We ran RPBE on rescaled r²SCAN geometries on the Mn-Mn pair (Mn on Ir's site) in Ir (space group Fm-3m) (108-site supercell) (remark: the same calculation in r2SCAN missed its lab check on indium's pairs in Cu and Ag) and found that its maximum binding energy among the configurations examined (attraction positive) is -0.013 eV.